[r²SCAN] hexagonal KHI2 (space group P63/mmc): static εr = 10.1